Within LDA, ordered ScTa$_{0.5}$Nb$_{0.5}$O$_4$ [Cm, no. 8] (remark: doubtful) is found to have an electron effective mass of 1.91 m₀.